| Formula | Space group | Case | Functional | Remark | Result |
|---|---|---|---|---|---|
| C1 Ge6 Si3 | Cm, no. 8 | Bi atom occupying a Ge lattice site (Bi(Ge)) (site 3 of 6), 1/18 substitution | r2SCAN meta-GGA | - | density of states within about 0.4 eV of the Fermi energy 0.170 states/eV per atom |
| YRhBC | P4/nmm | neutral Rh interstitial, 32-atom cell | r2SCAN meta-GGA | - | density of states within about 0.4 eV of the Fermi energy 0.407 states/eV per atom |
| Ga2 Mg1 Ti1 | P4/mmm, no. 123 | - | HSEsol | - | density of states within about 0.4 eV of the Fermi energy 0.303 states/eV per atom |
| Ni1 Ru3 Sc2 | R-3m, no. 166 | Hf atom occupying a Sc lattice site (Hf(Sc)), 1/8 substitution | HSE12s | - | density of states within about 0.4 eV of the Fermi energy 0.472 states/eV per atom |
| ordered Sc5Sb1.5As1.5 | P-62m, no. 189 | - | GGA-PBEsol | - | density of states within about 0.4 eV of the Fermi energy 0.787 states/eV per atom |
| CuZnBi | - | sheet | DFT-LDA | doubtful | density of states within about 0.4 eV of the Fermi energy 0.267 states/eV per atom |
| Co3 Ru3 Ta2 | Pmm2, no. 25 | - | r2SCAN+rVV10 | - | density of states within about 0.4 eV of the Fermi energy 1.032 states/eV per atom |
| Sc2Rh4ZnSn | R-3m | - | GGA-PBEsol | - | density of states within about 0.4 eV of the Fermi energy 0.316 states/eV per atom |
| TaW2 | I4/mmm | neutral N interstitial, 27-atom cell | r2SCAN meta-GGA | - | density of states within about 0.4 eV of the Fermi energy 0.340 states/eV per atom |
| Al9 Cu2 Pt4 | P-1, no. 2 | neutral Al antisite on the Cu site (Al(Cu)), supercell of 30 atoms | vdW-DF-cx | - | density of states within about 0.4 eV of the Fermi energy 0.224 states/eV per atom |
| La1 Mg8 Zn4 | I4/mmm, no. 139 | neutral H interstitial (H(i)), supercell of 52 atoms | r2SCAN meta-GGA | doubtful | density of states within about 0.4 eV of the Fermi energy 0.299 states/eV per atom |
| Sb2 Se4 V1 | C2/m, no. 12 | - | rVV10 | doubtful: it relaxed to a cell whose proportions differ from the given one's by over 8% | density of states within about 0.4 eV of the Fermi energy 0.473 states/eV per atom; spin polarization P close to the Fermi level 66.22 %; maximum spin magnetic moment on a single atom 2.492 μ_B |
| Cu1 Hf3 Zn8 | Cm, no. 8 | - | r2SCAN+SOC | - | density of states within about 0.4 eV of the Fermi energy 0.572 states/eV per atom |
| Ca1 P2 Ru2 | I4/mmm, no. 139 | neutral Ru vacancy (V(Ru)), supercell of 25 atoms | HSE06 hybrid DFT | - | density of states within about 0.4 eV of the Fermi energy 0.246 states/eV per atom |
| Ge1 Ru6 Si5 | Pmmm, no. 47 | Co atom occupying a Ru lattice site (Co(Ru)) (14-fold site), 1/12 substitution | HSE06 hybrid DFT | - | density of states within about 0.4 eV of the Fermi energy 0.164 states/eV per atom |
| Rh1 Sn2 | I4/mcm, no. 140 | Zr atom occupying a Rh lattice site (Zr(Rh)), 1/8 substitution | GGA-PBEsol | - | density of states within about 0.4 eV of the Fermi energy 0.429 states/eV per atom |
| ordered Zr0.75Ti0.25Se | Fdd2, no. 43 | - | r2SCAN meta-GGA | - | density of states within about 0.4 eV of the Fermi energy 0.469 states/eV per atom |
| InAlPSb | P3m1 | neutral Al interstitial, 36-atom cell | vdW-DF3-opt1 | - | density of states within about 0.4 eV of the Fermi energy 0.224 states/eV per atom |
| Ag1 Au2 In2 | Pmmn, no. 59 | neutral Au vacancy (V(Au)) (next to 2 Ag and 6 In), supercell of 30 atoms | HSE06 hybrid DFT | - | density of states within about 0.4 eV of the Fermi energy 0.302 states/eV per atom |
| As2 Se6 Sn3 | P-3, no. 147 | neutral Se vacancy (V(Se)), supercell of 33 atoms | GGA-PBEsol | - | density of states within about 0.4 eV of the Fermi energy 0.083 states/eV per atom |
| Cd1 Cu2 Ge1 Se2 Te2 | Fmm2, no. 42 | As atom occupying a Te lattice site (As(Te)), 1/8 substitution | GGA-PBEsol | - | density of states within about 0.4 eV of the Fermi energy 0.276 states/eV per atom |
| Ag2 Al7 La2 Sr1 | C2/m, no. 12 | - | r2SCAN meta-GGA | - | density of states within about 0.4 eV of the Fermi energy 0.409 states/eV per atom |
| Au11 Ga9 Sb9 Zn1 | P31m, no. 157 | - | GGA-PBEsol | - | density of states within about 0.4 eV of the Fermi energy 0.364 states/eV per atom |
| Ba3 In1 O1 | Pm-3m, no. 221 | - | r2SCAN meta-GGA | - | density of states within about 0.4 eV of the Fermi energy 0.755 states/eV per atom |